Calculated properties

| Compound | Symmetry | Theory | ρ(300 K) [μΩ cm] |
|---|---|---|---|
| BaIn₂ | Imma, orthorhombic | PBEsol | 37 |